First-principles data

## wurtzite GaN, Mn substitutional on Ga (MnGa), charge 0, spin 2, about C3v symmetry, nucleus: Ga with 4 N at 1.94 to 1.95 Å, 4.5 Å from the atom with the most spin, mean of 3 alike
PBEsol on HSE06 geometries results
quadrupole coupling eQVzz/h of ⁶⁹Ga: 1.52 MHz
net spin on the atom (in its Voronoi cell): 0.000 electrons

## β-Ga2O3 [C2/m], N on O's site next to a vacancy of Ga, charge +3, spin 1/2, on the Ga site with 4 O at a mean 1.84 Å and the O site with 3 Ga at a mean 1.91 Å, about Cs symmetry, nucleus: Ga with 4 O at 1.83 to 1.86 Å, 5.49 Å from the atom with the most spin
DD-PBE0 on HSE06 geometries results
quadrupole coupling eQVzz/h of ⁶⁹Ga: 17.8 MHz
net spin on the atom (in its Voronoi cell): 0.001 electrons

## InGaZnO4 [P2/m], Se on O's site, Ga and Zn ordered in rows, charge +1, spin 1/2, on the O site with 2 Ga and 2 Zn at a mean 2.03 Å, about Cs symmetry, nucleus: Ga with 3 O at 1.81 to 1.88 Å and 1 Se at 2.33 Å, 2.33 Å from the atom with the most spin, mean of 2 alike
r2SCAN on HSE06 geometries results
remark: this charge is never the stable one; the sign means little, as η is near 1
quadrupole coupling eQVzz/h of ⁶⁹Ga: 27.8 MHz